According to PET-OMat-S (machine-learned potential), tetragonal Au2Cd3Mg3Pt4 (No. 139) has a formation energy from the elements of -0.52 eV per atom.

According to r²SCAN+SOC, tetragonal BeHgTe4Zn2 (No. 111) (remark: doubtful) has an effective mass of electrons of 0.15 m₀.

According to DFT-PBEsol, cubic AlCdRh2 (No. 225) (lattice fixed to that of CdRh2In) (remark: without LO-TO splitting) has a highest optical phonon frequency at Γ of 202 cm-1.

At the DFT-HSE06 level, tetragonal O4SiZn2 (No. 121) shows a computed E_g of 4.62 eV. In the lab, O4SiZn2 (willemite, R-3) shows a band gap of 5.4 eV.